| compound | space group | system | theory | calculated VBM–CBM gap [eV] |
|---|---|---|---|---|
| Sn5Ge3O8 | Imm2 | +2.25% biaxial strain in the (001) plane, other dimensions held | r2SCAN+rVV10 | 0.80 |